Computed values

LiRhS2 [P-3m1, #164] was studied in HSE12s, where its calculated electronic band gap equals 2.18 eV.
chalcopyrite AISe (110) [I-42d, #122] (8.6 Å slab) was studied in r2SCAN, where its VBM depth below vacuum equals 5.88 eV.
Within r2SCAN+D3(BJ)-ATM, Pd2GeO6 [C2/m, #12] is found to have an electron band mass of 1.02 mₑ.
Within PBEsol, a slab model of the (100) surface of manganese aluminum (~8 Å thick, indexed on the ordered crystal's axes, outermost Al replaced by In) is found to have a DOS near EF (about ±0.2 eV) of 0.791 states/eV per atom, a spin polarization ratio near the Fermi energy of -25.98 % and a highest spin magnetic moment among all atomic sites of 2.443 μB.
Within r2SCAN+rVV10, CoNiAl6 (11-20) [R3m, #160] (5.5 Å slab) is found to have a work function of 4.32 eV.
A neutral Se vacancy defect in a sheet of Ni2SeS3 (supercell size: 36 atoms, reference: pure elements) was studied in PBEsol, where its defect formation enthalpy ΔHf equals 0.67 eV.
TaRuGe [P-6m2, #187] was studied in PET-OMAD-S (machine-learned potential), where its GH equals 75.36 GPa, its isotropic Young's modulus in the Voigt–Reuss–Hill (VRH) scheme equals 202.9 GPa, its c11 equals 360.6 GPa, its c12 equals 214.0 GPa, its c13 equals 120.2 GPa and its c33 equals 361.8 GPa.
A neutral Al-on-Sc antisite in ScAuAl [P-62c, #190] (supercell size: 36 atoms, reference: pure elements) was studied in rVV10 (remark: doubtful: it includes the strain energy of another functional's geometry), where its defect formation enthalpy ΔHf equals 1.22 eV.